Relaxed structures from a DFT study of a Ge vacancy near the interface of SiO2 on relaxed Si0.25Ge0.75(001)

They can include metastable forms and reference structures, such as a clean host or a free molecule. Learned potentials proposed many of the starting structures, and made any amorphous part.

A periodic cell (Ge139H8O144Si132, charge +1, net moment 1 μB), relaxed in HSE06:
423
Lattice="11.2212 11.2212 0 -11.2212 11.2212 0 0.0683 0.5976 30.4881" pbc="T T T"
O -0.611 5.549 0.148
O -0.58 16.39 0.233
O -0.07 0.298 0.349
O -5.826 9.291 0.421
O 3.499 11.322 0.427
O -0.047 11.46 0.394
Ge -4.593 12.394 0.373
Ge 1.685 7.413 0.466
O -7.664 11.064 0.45
Ge 6.68 12.407 0.508
Ge 1.661 18.544 0.529
O 5.191 9.394 0.579
Si 4.78 4.837 0.708
Si -4.479 6.408 0.739
Si -4.58 17.658 0.692
Si 0.983 1.467 0.799
Si -1.17 10.326 0.779
Si 10.1 10.359 0.818
Si 4.859 16.074 0.762
Si -1.565 4.485 0.914
Si -1.773 15.548 0.979
Si 0.712 12.737 1.081
Si -5.244 8.428 1.686
Si 5.842 8.418 1.724
Si -8.452 11.59 1.814
Si 2.727 11.72 1.848
Ge 2.903 5.816 1.872
Ge 0.087 8.616 1.925
Ge -2.833 11.581 1.883
Ge -5.53 14.162 1.867
Ge 5.723 14.18 1.948
Ge 2.996 17.06 1.919
Ge 8.362 11.412 2.018
Ge 0.134 19.866 1.955
Ge -0.146 3.022 2.104
Ge -2.869 5.762 2.34
Ge -2.937 17.077 2.292
Ge -1.29 13.523 2.478
Ge 1.62 10.007 3.224
Ge 1.473 4.397 3.325
Ge -6.825 7.33 3.288
Ge 4.307 7.258 3.272
Ge 7.081 9.821 3.311
Ge -9.611 10.028 3.312
Ge -4.071 9.955 3.258
Ge -7.026 12.85 3.287
Ge 4.212 12.867 3.343
Ge 1.554 15.612 3.297
Ge -1.325 7.276 3.431
Ge -1.327 18.512 3.407
Ge -1.495 1.596 3.511
Ge -4.176 15.44 3.522
Ge 7.059 15.428 3.604
Ge -5.577 11.353 4.635
Si -2.483 14.179 4.641
Si 2.86 3.012 4.741
Si 2.944 8.623 4.747
Si -8.242 8.658 4.733
Ge 5.627 11.32 4.67
Ge -11.156 11.363 4.733
Ge 0.097 17.004 4.709
Ge -5.592 5.79 4.786
Ge 0.06 5.781 4.774
Ge 5.599 5.758 4.777
Si 8.506 8.617 4.819
Si -2.708 8.667 4.777
Ge 0.252 11.3 4.811
Si 2.91 14.279 4.772
Si -2.745 2.945 4.994
Ge -4.01 12.757 5.963
Ge 1.469 1.601 6.116
Si 4.222 4.364 6.141
Ge -4.107 7.218 6.126
Ge 1.511 7.218 6.108
Si -6.925 10.019 6.128
Si -1.339 10.025 6.129
Si 4.265 9.988 6.129
Ge 1.51 12.893 6.14
Si -1.283 15.603 6.103
Ge -4.126 18.39 6.127
Ge 1.539 18.459 6.082
Si -1.326 4.387 6.201
Ge 7.027 12.715 6.185
Si 4.244 15.637 6.182
Si -1.331 21.209 6.153
Ge -5.485 14.192 7.424
Ge -5.55 8.626 7.522
Ge 0.09 8.621 7.533
Ge 5.664 8.598 7.525
Ge -8.325 11.396 7.522
Ge -2.707 11.397 7.533
Ge 2.893 11.37 7.549
Ge 5.637 14.207 7.548
Ge -2.709 16.962 7.519
Ge 0.071 19.82 7.527
Ge 0.066 2.989 7.56
Ge -2.724 5.791 7.558
Ge 2.874 5.769 7.553
Ge 8.5 11.349 7.569
Ge 0.057 14.24 7.558
Ge 2.861 17.018 7.555
Ge -6.914 12.826 8.924
Ge -4.115 15.557 8.947
Ge -1.35 1.586 8.978
Ge -4.13 4.36 8.976
Ge 1.48 4.365 8.987
Ge -6.961 7.226 8.96
Ge -1.36 7.227 8.982
Ge 4.255 7.208 8.963
Ge -9.72 9.981 8.971
Ge -4.121 9.989 8.958
Ge 1.485 9.991 8.999
Ge 7.086 9.958 8.98
Ge -1.34 12.821 8.976
Ge 4.238 12.835 9.002
Ge 1.478 15.605 8.993
Ge -1.349 18.412 8.96
Ge -5.565 16.98 10.347
Si -2.72 2.983 10.37
Ge 0.037 5.761 10.377
Si -8.334 8.597 10.382
Si -2.757 8.617 10.374
Si 2.887 8.589 10.389
Ge -5.538 11.399 10.374
Ge 0.055 11.398 10.409
Ge 5.668 11.386 10.384
Si -8.303 14.221 10.35
Si -2.716 14.201 10.377
Si 2.866 14.231 10.399
Ge 0.025 16.974 10.39
Ge 5.638 16.995 10.362
Si -2.755 19.8 10.365
Ge 0.062 22.602 10.387
Si -6.945 9.978 11.725
Si -1.385 9.978 11.728
Si 4.265 9.977 11.741
Si -6.968 15.599 11.737
Ge 1.48 18.387 11.748
Si -1.382 21.183 11.706
Si -1.37 4.348 11.75
Ge -4.166 7.202 11.753
Ge 1.476 7.166 11.754
Ge -9.709 12.838 11.756
Ge -4.103 12.825 11.78
Ge 1.485 12.848 11.803
Ge 7.106 12.837 11.774
Si -1.369 15.564 11.767
Si 4.237 15.609 11.755
Ge -4.16 18.408 11.756
Ge -2.774 5.733 13.126
Ge -0.024 8.553 13.084
Ge -8.282 11.386 13.126
Ge 2.931 11.39 13.148
Ge -5.535 14.285 13.142
Ge -2.768 16.956 13.14
Ge -0.019 19.773 13.076
Ge 0.053 3.018 13.181
Ge 2.859 5.717 13.186
Ge -5.616 8.587 13.18
Ge 5.609 8.583 13.178
Ge -2.708 11.367 13.186
Ge 8.511 11.363 13.151
Ge 0.036 14.244 13.225
Ge 5.671 14.287 13.151
Ge 2.845 16.944 13.205
Ge 1.411 9.962 14.415
Ge 1.42 21.182 14.402
Ge -1.376 7.095 14.548
Ge -6.854 12.827 14.548
Ge 4.151 7.202 14.624
Ge -4.108 9.913 14.578
Ge 7.112 9.935 14.564
Ge -1.359 12.826 14.643
Ge 4.356 12.839 14.574
Ge 9.866 12.823 14.601
Ge -1.365 18.329 14.554
Ge 4.147 18.429 14.633
Ge 1.466 4.348 14.702
Ge 1.462 15.578 14.737
Ge -4.196 15.687 14.667
Ge 7.02 15.689 14.667
Si 2.665 8.599 15.922
Si -2.699 19.766 15.933
Si 2.663 19.829 15.93
Ge 0.111 22.57 15.921
Si -2.71 8.508 15.953
Ge 0.104 11.34 15.952
Ge -5.443 11.372 15.976
Ge 5.775 11.376 15.988
Si -8.312 14.092 15.998
Si 2.902 14.097 16.043
Si -2.779 14.25 15.989
Si 8.44 14.229 15.966
Ge 0.02 5.809 16.122
Ge 5.585 5.923 16.121
Ge 0.019 17.051 16.15
Ge 5.579 17.148 16.131
Ge -7.429 10.387 17.018
Ge 3.787 10.378 17.018
Si -0.91 9.511 17.111
Si -9.154 12.096 17.09
Si 2.063 12.084 17.122
Si -0.899 20.761 17.114
Si 0.824 7.826 17.258
Si -3.999 12.782 17.332
Si -6.943 15.507 17.336
Si 0.827 19.07 17.285
Si 7.062 7.399 17.415
Si 7.219 12.789 17.35
Si 4.281 15.525 17.374
Ge -1.3 4.174 17.47
Si -4.155 7.357 17.467
Ge -1.313 15.434 17.506
H -0.279 3.121 17.924
H -0.291 14.391 17.981
O -2.793 12.147 18.278
O 8.403 12.159 18.327
O 3.301 5.061 18.443
O -3.494 6.19 18.377
O 6.456 8.542 18.44
O -3.438 17.531 18.367
O -4.694 8.481 18.544
H -7.222 10.037 18.489
H 3.988 10.022 18.487
Si -5.683 13.887 18.515
O 3.331 16.336 18.48
O -1.355 9.948 18.638
Si 5.538 13.894 18.551
O -1.312 21.225 18.641
O -9.359 12.057 18.743
O 1.875 12.025 18.779
O 0.998 7.678 18.907
O 1.004 18.944 18.937
O -6.847 12.816 18.959
O 4.372 12.81 18.963
Si -2.35 5.431 19.225
Si -2.344 16.735 19.243
Si -2.229 11.094 19.37
Si 8.99 11.097 19.399
O 0.877 5.165 19.535
O 0.934 16.455 19.64
Si 2.381 4.62 19.7
Si -8.285 12.799 19.701
Si 2.936 12.82 19.711
Si 2.425 15.867 19.741
O -1.294 6.55 19.753
O 2.306 14.286 19.78
O -1.262 17.805 19.816
O 2.326 3.045 19.859
Si 0.308 6.63 19.933
Si 6.621 9.15 19.935
O -5.041 14.456 19.883
Si -4.561 9.16 20.012
O 7.697 10.345 20.018
O -3.552 10.417 20.017
O 6.155 14.412 19.953
Si 0.338 17.915 20
O -3.068 4.756 20.521
O -6.036 9.637 20.515
O 5.191 9.713 20.478
O -1.265 11.83 20.465
O 9.9 11.831 20.539
O -3.123 16.088 20.515
O 7.088 7.985 20.974
Si -4.58 15.537 20.965
Si 6.706 15.454 21.035
O -5.706 16.695 21.023
O 2.932 5.194 21.087
O -4.015 8.114 21.137
O 3.041 16.324 21.145
O -8.061 12.177 21.155
O 3.165 12.282 21.2
O 5.634 16.654 21.167
O 3.921 7.574 21.286
O 3.995 18.699 21.436
O 0.665 6.978 21.459
O 0.685 18.307 21.523
Si 4.154 6.029 21.682
Si 4.408 9.045 21.739
Si -6.814 8.993 21.794
Si 4.242 17.151 21.802
Si -0.675 11.458 21.938
Si 10.514 11.449 22.001
O -1.138 9.927 22.143
O -8.142 9.812 22.188
O 3.144 9.909 22.23
O -10.314 11.484 22.182
O 0.932 11.495 22.19
O -1.142 21.134 22.206
Si -8.71 11.328 22.354
Si 2.54 11.41 22.399
O 6.833 14.665 22.426
O -4.478 14.759 22.359
Si 6.898 7.972 22.584
Si -4.272 8.148 22.742
O 5.538 8.82 22.904
Si 0.411 6.744 23.029
O -5.699 8.9 22.991
O -1.372 12.431 23.019
O 9.84 12.378 23.135
Si 0.487 18.038 23.101
O -4.416 17.69 23.154
O 4.099 5.851 23.286
O -4.293 6.626 23.271
O 8.155 8.594 23.318
O -0.207 5.295 23.399
O -0.277 16.643 23.394
O 4.162 16.894 23.399
O -0.723 7.754 23.523
O -3.115 8.932 23.534
Si -1.52 9.127 23.482
Si -1.561 20.29 23.501
O -0.467 19.156 23.738
O 1.784 6.97 23.845
O -8.18 11.841 23.79
O 3.041 11.948 23.843
Si -4.749 14.285 23.868
O 1.892 18.079 23.879
O -6.097 13.423 24.019
Si 6.518 14.285 23.962
O 5.113 13.523 24.162
Si -1.984 13.137 24.332
O -3.581 13.26 24.269
O 7.645 13.228 24.424
Si 3.109 6.31 24.482
Si 9.248 13.074 24.47
O -1.377 14.606 24.451
O -1.355 3.32 24.553
Si 3.174 17.407 24.581
Si -1.086 4.881 24.696
Si -4.033 5.941 24.716
Si -1.158 16.169 24.665
Si -4.142 17.128 24.652
O -1.048 9.949 24.754
Si -7.195 12.574 24.84
O -4.778 15.638 24.779
O 6.528 15.682 24.797
O -2.543 16.987 24.825
O -1.627 21.162 24.819
O -2.443 5.743 24.863
Si 4.013 12.637 24.947
O 2.759 5.009 25.355
O 3.846 7.413 25.404
O 2.74 16.185 25.536
O 3.947 18.52 25.457
O 6.439 6.984 25.697
O -1.654 12.301 25.671
O -8.08 13.639 25.655
O -4.664 6.973 25.807
O 9.623 12.262 25.826
O -6.532 11.548 25.921
O 3.11 13.62 25.861
O -0.233 5.123 26.038
Si -0.935 10.908 26.008
O 4.715 11.58 25.974
O -0.328 16.391 26.029
Si 10.118 10.744 26.072
O 0.515 21.926 26.153
O 0.632 11.172 26.297
Si 3.155 3.843 26.384
Si 5.098 7.601 26.413
Si -6.042 7.554 26.471
Si 3.162 15.048 26.601
O -6.05 9.128 26.86
O 5.14 9.158 26.884
O -6.651 15.375 27.09
Si -6.778 10.547 27.184
O 4.639 15.357 27.176
O -1.599 10.167 27.287
O -8.381 10.376 27.348
Si 4.473 10.601 27.255
O -1.679 21.227 27.399
O 2.875 10.499 27.471
Si -9.874 10.924 27.525
O 2.101 3.753 27.575
Si -0.485 5.025 27.618
Si -0.554 16.271 27.611
O 4.886 6.705 27.745
Si 1.428 11.143 27.701
O 4.983 17.909 27.825
O -9.982 12.489 27.88
O 2.216 15.03 27.903
O -1.978 5.557 27.969
O -2.049 16.775 27.982
O -0.319 14.741 28.131
O -0.327 3.495 28.171
Si -6.073 16.392 28.191
O 0.6 6.016 28.314
O 1.413 12.622 28.324
O -4.503 16.019 28.286
Si 5.242 16.371 28.269
O 0.508 17.257 28.343
Si 1.124 2.786 28.388
O 6.807 15.983 28.373
O -6.255 11.139 28.618
Si -0.924 9.673 28.665
O 0.623 10.163 28.702
O 5.027 11.175 28.694
Si 1.102 14.157 28.674
O 0.605 21.268 28.675
Si -0.951 20.791 28.778
O -0.872 8.084 28.869
Si -3.248 16.667 29.048
Si -3.134 5.429 29.082
O -0.948 19.226 29.179
Si 0.197 7.032 29.507
O 4.47 5.002 29.649
H -3.926 13.562 29.579
O -3.646 6.839 29.745
H 7.417 13.546 29.737
O 4.548 16.201 29.717
O -3.759 18.086 29.693
Si 0.124 18.088 29.684
O 1.561 2.816 29.937
O -1.742 10.343 29.881
O 9.491 10.36 29.948
Si -6.16 11.315 30.244
O -2.544 4.482 30.278
Si 5.023 11.416 30.321
O 1.126 14.325 30.299
O -2.741 15.702 30.265
H 2.66 20.121 30.305
H 2.754 9.033 30.42

A periodic cell (Ge139H8O144Si132), relaxed in HSE06:
423
Lattice="11.2212 11.2212 0 -11.2212 11.2212 0 0.0683 0.5976 30.4881" pbc="T T T"
O -0.571 5.543 0.13
O -0.089 0.277 0.346
O -0.622 16.346 0.289
O -5.893 9.262 0.431
O 3.607 11.23 0.415
Ge -4.639 12.379 0.434
Ge 1.7 7.489 0.505
O 5.344 9.336 0.5
O -7.712 11.056 0.456
Ge 6.746 12.391 0.498
Ge 1.655 18.468 0.554
Si 4.736 4.835 0.725
Si -4.521 6.389 0.732
Si 4.856 16.019 0.73
Si -4.566 17.58 0.74
Si 0.952 1.455 0.808
Si 10.099 10.323 0.826
O -0.041 12.002 0.799
Si -1.565 4.514 0.894
Si -1.026 10.667 0.883
Si -1.751 15.447 1.087
Si 1.129 13.113 1.187
Si -5.356 8.364 1.695
Si 5.877 8.38 1.723
Si -8.499 11.565 1.829
Si 2.88 11.679 1.848
Ge 2.877 5.847 1.891
Ge 0.142 8.794 1.923
Ge -5.606 14.156 1.895
Ge 5.775 14.161 1.935
Ge 2.951 16.905 1.898
Ge 8.378 11.379 2.039
Ge -2.946 11.494 1.97
Ge 0.12 19.812 1.956
Ge -0.175 3.027 2.094
Ge -2.859 5.812 2.311
Ge -2.956 16.987 2.368
Ge -1.599 13.265 3.034
Ge 1.479 15.204 2.996
Ge 1.437 4.414 3.319
Ge -6.917 7.224 3.267
Ge 4.257 7.324 3.274
Ge 7.107 9.774 3.32
Ge -4.18 9.851 3.269
Ge -9.64 9.984 3.315
Ge 1.605 10.155 3.296
Ge -7.089 12.831 3.307
Ge -1.326 7.376 3.372
Ge 4.322 12.817 3.36
Ge -1.312 18.428 3.418
Ge -1.497 1.587 3.516
Ge -4.13 4.227 3.578
Ge -4.323 15.459 3.596
Ge -0.02 11.646 4.495
Ge -5.656 11.306 4.642
Ge 0.089 16.762 4.56
Si 2.811 3.02 4.746
Ge 0.032 5.841 4.735
Si -8.301 8.573 4.724
Si 2.902 8.703 4.732
Ge -11.169 11.342 4.733
Ge 5.681 11.275 4.7
Si 2.896 14.208 4.709
Ge -5.601 5.766 4.77
Ge 5.503 5.818 4.79
Si -2.735 8.682 4.781
Si -2.702 19.779 4.824
Si -2.794 14.212 4.878
Si -2.744 2.95 4.987
Si -1.35 10.143 6.012
Ge 1.476 18.302 5.991
Ge 1.44 1.592 6.119
Ge -4.123 7.205 6.113
Ge 1.476 7.273 6.089
Si -6.993 9.957 6.119
Si 4.257 9.994 6.145
Ge -4.208 12.714 6.093
Ge 1.449 12.848 6.064
Si -1.354 15.582 6.128
Si 4.212 15.593 6.124
Ge -4.158 18.384 6.141
Si -1.338 21.175 6.148
Si -1.335 4.415 6.175
Si 4.149 4.392 6.153
Ge 7.047 12.707 6.19
Ge 0.042 3.001 7.546
Ge 2.807 5.804 7.547
Ge -5.575 8.604 7.511
Ge 5.642 8.603 7.533
Ge 0.018 8.701 7.456
Ge -8.363 11.367 7.517
Ge -2.747 11.383 7.523
Ge 2.839 11.395 7.503
Ge -5.613 14.199 7.484
Ge 0.041 14.213 7.523
Ge 5.608 14.186 7.519
Ge -2.737 16.97 7.536
Ge 2.845 16.972 7.524
Ge 0.054 19.733 7.473
Ge -2.744 5.788 7.551
Ge 8.505 11.33 7.571
Ge -6.99 7.197 8.934
Ge -1.377 7.261 8.936
Ge -4.147 9.971 8.95
Ge -4.154 15.546 8.945
Ge 1.466 21.147 8.934
Ge -1.36 1.583 8.971
Ge 1.445 4.376 8.986
Ge 4.227 7.206 8.959
Ge 1.459 9.991 8.962
Ge 7.07 9.957 8.982
Ge -6.996 12.811 8.96
Ge -1.369 12.815 8.955
Ge 4.201 12.819 8.973
Ge 1.449 15.58 8.97
Ge 7.065 15.564 8.951
Ge -1.38 18.409 8.969
Ge -5.595 16.975 10.343
Ge 5.617 16.978 10.345
Si -2.744 2.975 10.358
Ge -0.003 5.781 10.355
Si -2.782 8.607 10.364
Si 2.853 8.595 10.368
Ge -5.565 11.39 10.363
Ge 0.031 11.39 10.384
Ge 5.641 11.391 10.369
Si -8.362 14.219 10.367
Si -2.741 14.192 10.363
Si 2.846 14.221 10.382
Ge 0.009 16.961 10.374
Si -2.776 19.803 10.371
Si 2.868 19.797 10.363
Ge 0.046 22.575 10.363
Si -1.395 4.352 11.732
Ge -4.188 7.188 11.74
Ge 1.454 7.166 11.739
Si -6.968 9.965 11.712
Si -1.404 9.973 11.711
Si 4.243 9.973 11.723
Si -6.994 15.591 11.734
Si 4.218 15.597 11.741
Ge -4.185 18.402 11.749
Ge 1.462 18.373 11.735
Si -1.401 21.181 11.705
Ge -9.745 12.818 11.758
Ge -4.126 12.817 11.768
Ge 1.463 12.838 11.783
Ge 7.085 12.828 11.764
Si -1.39 15.557 11.753
Ge -2.794 5.727 13.121
Ge -0.041 8.553 13.073
Ge -8.299 11.376 13.122
Ge 2.914 11.386 13.131
Ge 8.492 11.362 13.149
Ge -5.557 14.276 13.134
Ge 5.658 14.284 13.142
Ge -2.785 16.951 13.129
Ge -0.031 19.766 13.064
Ge 0.024 3.012 13.171
Ge 2.837 5.717 13.176
Ge -5.634 8.578 13.167
Ge 5.588 8.582 13.168
Ge -2.725 11.36 13.169
Ge 0.02 14.236 13.207
Ge 2.833 16.937 13.192
Ge 1.399 9.96 14.404
Ge 1.406 21.17 14.398
Ge -1.39 7.094 14.537
Ge -6.869 12.82 14.549
Ge -1.379 18.324 14.541
Ge 4.134 7.2 14.615
Ge -4.123 9.908 14.563
Ge 7.095 9.927 14.56
Ge -1.374 12.818 14.624
Ge 4.345 12.829 14.558
Ge 9.848 12.818 14.598
Ge 4.133 18.421 14.623
Ge 1.453 4.339 14.689
Ge 1.447 15.571 14.717
Ge -4.213 15.678 14.654
Ge 7.005 15.684 14.666
Si -2.718 8.514 15.943
Si 2.655 8.602 15.915
Ge 0.098 11.344 15.939
Si -2.708 19.758 15.928
Si 2.651 19.818 15.926
Ge 0.098 22.562 15.917
Ge -5.447 11.364 15.974
Ge 5.765 11.376 15.985
Si -8.329 14.085 16.002
Si 2.894 14.095 16.02
Si -2.793 14.241 15.971
Si 8.432 14.226 15.965
Ge 0.016 5.812 16.106
Ge 5.571 5.917 16.109
Ge 0.008 17.045 16.133
Ge 5.571 17.156 16.129
Ge -7.436 10.374 17.012
Ge 3.773 10.382 17.016
Si -0.91 9.513 17.096
Si -9.165 12.08 17.089
Si 2.054 12.096 17.113
Si -0.907 20.754 17.114
Si 0.821 7.827 17.253
Si -3.994 12.775 17.33
Si 7.218 12.785 17.349
Si -6.95 15.502 17.335
Si 0.815 19.056 17.281
Si 7.057 7.383 17.404
Si 4.272 15.52 17.351
Ge -1.297 4.18 17.452
Si -4.158 7.373 17.465
Ge -1.321 15.423 17.48
H -0.277 3.132 17.919
H -0.299 14.381 17.959
O -2.774 12.166 18.281
O 8.392 12.155 18.341
O -3.485 6.205 18.366
O 6.462 8.531 18.432
O -3.454 17.51 18.362
O 3.315 5.061 18.46
H -7.231 10.022 18.484
H 3.969 10.024 18.486
Si -5.688 13.875 18.506
Si 5.538 13.901 18.533
O 3.307 16.309 18.461
O -4.681 8.494 18.558
O -1.342 9.955 18.627
O -1.313 21.225 18.644
O -9.363 12.024 18.746
O 1.867 12.061 18.772
O 1.001 7.688 18.905
O -6.86 12.808 18.944
O 4.376 12.813 18.945
O 0.996 18.912 18.934
Si -2.334 5.443 19.201
Si -2.353 16.709 19.224
Si -2.201 11.107 19.364
Si 8.988 11.092 19.406
O 0.888 5.181 19.552
O 0.926 16.421 19.65
Si 2.383 4.61 19.704
O -1.285 6.561 19.746
Si -8.295 12.793 19.69
Si 2.952 12.812 19.711
Si 2.43 15.862 19.746
O 2.293 3.033 19.817
O -1.272 17.777 19.805
Si 0.315 6.646 19.938
Si 6.63 9.128 19.929
O 2.347 14.282 19.867
O -5.059 14.43 19.886
O 6.14 14.433 19.939
Si -4.534 9.187 20.017
O 7.7 10.329 20.025
O -3.522 10.439 20.019
Si 0.327 17.884 19.994
O -3.05 4.756 20.491
O -5.997 9.695 20.525
O 5.197 9.676 20.479
O -1.227 11.817 20.468
O -3.122 16.05 20.498
O 9.895 11.829 20.55
O 7.105 7.956 20.957
Si -4.577 15.508 20.962
Si 6.718 15.479 21.001
O -5.693 16.675 21.029
O 2.945 5.133 21.112
O 3.058 16.392 21.119
O 5.663 16.697 21.124
O -3.986 8.151 21.15
O -8.058 12.21 21.16
O 3.206 12.214 21.174
O 3.91 7.53 21.262
O 4.035 18.755 21.396
O 0.661 6.993 21.47
O 0.662 18.279 21.52
Si 4.162 5.993 21.685
Si 4.41 8.992 21.727
Si -6.78 9.04 21.793
Si 4.275 17.206 21.756
Si -0.639 11.45 21.943
Si 10.524 11.46 22.01
O -8.111 9.847 22.196
O -1.101 9.925 22.181
O 3.147 9.853 22.225
O -10.302 11.496 22.181
O 0.968 11.486 22.192
O -1.125 21.146 22.223
Si -8.698 11.357 22.36
Si 2.575 11.368 22.384
O -4.473 14.729 22.356
O 6.857 14.704 22.399
Si 6.918 7.935 22.567
Si -4.241 8.181 22.755
O 5.538 8.748 22.892
Si 0.427 6.749 23.044
O -5.672 8.931 22.998
O -1.334 12.427 23.021
O -4.346 17.65 23.138
Si 0.499 18.036 23.105
O 9.867 12.397 23.15
O 4.131 5.843 23.293
O -4.264 6.656 23.271
O 8.157 8.601 23.296
O -0.206 5.303 23.405
O 4.212 16.961 23.352
Si -1.484 9.142 23.53
O -0.216 16.631 23.46
Si -1.559 20.287 23.503
O -0.684 7.769 23.573
O -3.083 8.952 23.563
O -0.468 19.148 23.733
O 1.815 6.953 23.843
O -8.178 11.872 23.8
O 3.107 11.9 23.819
O 1.923 18.116 23.846
Si -4.725 14.263 23.87
Si 6.54 14.316 23.929
O -6.094 13.443 24.052
O 5.149 13.522 24.096
O -3.577 13.202 24.246
Si -1.976 13.125 24.321
O 7.68 13.285 24.407
O -1.42 14.614 24.413
Si 3.135 6.291 24.491
Si 9.275 13.092 24.488
Si 3.206 17.43 24.532
O -1.289 3.32 24.618
Si -4.084 17.112 24.647
Si -1.069 4.896 24.717
Si -4.032 5.959 24.715
Si -1.129 16.151 24.704
O -1.015 9.959 24.81
O -4.699 15.614 24.782
O 6.511 15.707 24.771
O -1.633 21.144 24.83
O -2.447 5.726 24.871
Si -7.188 12.581 24.865
Si 4.086 12.611 24.901
O -2.487 17.014 24.859
O 2.768 4.98 25.344
O 3.874 7.371 25.436
O 2.789 16.155 25.422
O 3.946 18.525 25.453
O 6.476 6.97 25.668
O -1.625 12.324 25.676
O -8.07 13.626 25.709
O -4.668 6.992 25.806
O 9.59 12.246 25.837
O 3.174 13.588 25.812
O -6.518 11.541 25.927
O 4.836 11.58 25.921
O -0.216 5.202 26.046
Si -0.881 10.951 26.043
Si 10.101 10.732 26.083
O -0.323 16.277 26.093
O 0.499 21.943 26.161
O 0.684 11.262 26.307
Si 3.169 3.846 26.408
Si 5.152 7.579 26.412
Si -6.051 7.56 26.478
Si 3.216 15.04 26.504
O 5.211 9.146 26.842
O -6.092 9.13 26.886
O -6.633 15.399 27.095
O 4.677 15.36 27.106
Si -6.794 10.566 27.206
Si 4.573 10.602 27.204
O -1.508 10.237 27.353
O -8.403 10.462 27.366
O 2.97 10.531 27.37
O -1.684 21.2 27.407
Si -9.908 10.978 27.539
O 2.12 3.788 27.606
Si -0.476 5.167 27.629
Si 1.54 11.171 27.675
Si -0.542 16.166 27.679
O 4.993 6.702 27.762
O 2.233 15.049 27.768
O 4.972 17.897 27.818
O -10.079 12.55 27.867
O -1.981 5.678 27.96
O -2.05 16.621 28.053
O -0.303 3.65 28.217
O -0.248 14.654 28.223
Si -6.051 16.381 28.228
Si 5.26 16.355 28.231
O 0.556 6.247 28.274
O 6.835 16.001 28.317
Si 1.103 2.846 28.406
O 1.553 12.613 28.389
O -4.51 15.92 28.398
O 0.49 17.188 28.399
O -6.262 11.145 28.639
O 5.116 11.16 28.649
O 0.783 10.143 28.664
Si 1.241 14.166 28.67
O 0.592 21.293 28.681
Si -0.81 9.846 28.757
Si -0.949 20.767 28.787
Si -3.141 5.481 29.058
O -0.931 8.286 29.13
Si -3.228 16.539 29.146
O -0.932 19.196 29.174
Si 0.179 7.158 29.567
H -3.948 13.508 29.637
O 4.422 5.028 29.654
O -3.698 6.867 29.726
H 7.521 13.524 29.744
O 4.579 16.132 29.675
Si 0.1 18.038 29.727
O -3.709 17.979 29.761
O -1.443 10.818 29.873
O 1.547 2.809 29.95
O 9.482 10.323 29.958
O -2.542 4.53 30.243
O 1.467 14.474 30.249
Si -6.197 11.303 30.274
Si 5.131 11.372 30.284
H 2.648 20.036 30.307
H 2.817 9.044 30.43
O -2.713 15.579 30.37
